{"compound": "a-In–Ga–Zn–O with cation ratio In:Ga:Zn = 1:3:6", "system": "nearest metal to an H on metal at an O vacancy holding one H (charge +1)", "method": "HSE06 on r²SCAN geometries", "remark": "such values missed their lab check; a learned potential made the glass; some sites include a lasting rearrangement of the glass", "maximum absolute ⁷¹Ga quadrupolar coupling constant C_Q among 13 sites where that atom is Ga [MHz]": 28.8, "1σ spread in the absolute ⁷¹Ga quadrupole coupling constant C_Q across 13 sites where the atom is Ga [MHz]": 6.8}
{"compound": "amorphous Ga-Zn-O with Ga:Zn = 2:1", "system": "metal with a share of the trapped electrons at interstitial H (charge -1; with two electrons trapped on metals)", "method": "LAK on r²SCAN geometries", "remark": "such values missed their lab check; a learned potential made the glass; some sites aren't minima in HSE06; most sites include a lasting rearrangement of the glass", "average magnitude of C_Q(⁷¹Ga) over 39 such Ga sites [MHz]": 27.8, "minimum magnitude of C_Q(⁷¹Ga) over 39 such Ga sites [MHz]": 12.9, "maximum absolute ⁷¹Ga quadrupolar coupling constant C_Q among 39 sites where that atom is Ga [MHz]": 51.9, "1σ spread in the absolute ⁷¹Ga quadrupole coupling constant C_Q across 39 sites where the atom is Ga [MHz]": 8.8, "⁷¹Ga mean absolute C_Q over 34 sites bonded to 3 O [MHz]": 26.7, "⁷¹Ga mean absolute C_Q over 3 sites bonded to 4 O [MHz]": 26.7}
{"compound": "a-In–Ga–Zn–O with cation ratio In:Ga:Zn = 4:2:3", "system": "metal with a share of the trapped electrons at an O vacancy (charge 0)", "method": "LAK on r²SCAN geometries", "remark": "such values missed their lab check; a learned potential made the glass; some sites may ionize in a larger cell", "average magnitude of C_Q(⁷¹Ga) over 11 such Ga sites [MHz]": 18.3, "minimum magnitude of C_Q(⁷¹Ga) over 11 such Ga sites [MHz]": 9.4, "maximum absolute ⁷¹Ga quadrupolar coupling constant C_Q among 11 sites where that atom is Ga [MHz]": 26.9, "1σ spread in the absolute ⁷¹Ga quadrupole coupling constant C_Q across 11 sites where the atom is Ga [MHz]": 6.4}